- MgAs2O6 (space group P42/mnm), (100) surface, 6.7 Å film: DFT (r2SCAN) electron affinity 6.09 eV
- trigonal SnGe2 (space group P3m1, #156), B_Ge (next to 4 Ge), 1/16 substitution: DFT (LDA) energy of substitution 1.42 eV
- WC-type molybdenum mononitride(11-20) (space group P-6m2, #187), 5.7 Å thick film: PET-OMAD-S (machine-learned potential) γ_surf 1.99 J m⁻²
- monoclinic W2NbTa (space group P2/m, #10), Zr_Nb, x_Zr = 12.5%: DFT (PBE) lattice constant a 2.818 Å, cell parameter along the b axis 4.581 Å, c 5.367 Å, average of the 8 shortest interatomic distances from the doping site 2.841 Å, relative change in volume per atom 0.568 %